DFT results

We ran PBE+U on rhombohedral MgNiFe4O8 (R3m) and found that its maximum local spin moment is 4.190 μ_B.
Experimentally, RbFeF3 (Pm-3m) has an ordered moment of 4.3 μB (perovskite, for Fe, neutron diffraction). When RbFeF3 (Pm-3m) is calculated with DFT (PBE) (remark: not the ground state), the maximum local spin moment is 3.583 μ_B.
We ran PET-OMAD-S (machine-learned potential) on rock-salt indium nitride and found that its modulus of rigidity (Hill average) is 99.69 GPa, its VRH Young's modulus is 250.7 GPa, its elastic constant C11 is 270.5 GPa, its elastic constant C12 is 122.7 GPa, its elastic constant C44 is 121.8 GPa and its isotropic Poisson ratio (VRH) is 0.257.
When tetragonal indium bismuthide (InBi) (P4/nmm) ((001) in-plane biaxial strain of +1.5%, no out-of-plane cell relaxation) is calculated with DFT (PBE) (remark: doubtful: the k-mesh, or the interpolation on it, may be too coarse), the ⟨vF⟩ is 5.914 10⁵ m/s.
When monoclinic CdHg2Zn5Te8 (Pm) is calculated with GLLB-SC, the effective mass of electrons is 0.08 mₑ.
When CdSnSb2 (I-42d) (-0.75% biaxial strain in the (001) plane) is calculated with optB88-vdW, the theoretical electronic band gap is 0.00 eV.
When GeSi3O8 (P312) is calculated with SCAN, the theoretical smallest valence-to-conduction band gap at the same k-point is 5.318 eV.
When rhombohedral GeSi7C8 (R3m) is calculated with DFT (PBE), the theoretical smallest valence-to-conduction band gap at the same k-point is 3.044 eV.